DFT results

indium incorporated at one lattice site of the silicon plane that terminates the (112) surface of tetragonal MoSi₂
functional: rev-vdW-DF2
remark: this method missed its lab check on pure metals
substitution energy of In for Si (In referenced to gas-phase InH₃ minus 3/2 H₂, Si to solid Si): -2.23 eV
impurity segregation energy, E(this site) − E(same site type 4.4 Å deep): -2.29 eV

substitutional B on one Si site 4.4 Å below the Si-terminated C54-TiSi₂(111) surface, lattice parameters a < b < c
functional: RPBE on rescaled rev-vdW-DF2 geometries
remark: the same calculation in rev-vdW-DF2 missed its lab check on pure metals; the clean surface is partly reconstructed
substitution energy of B for Si (B referenced to gas-phase BH₃ minus 3/2 H₂, Si to solid Si): 0.56 eV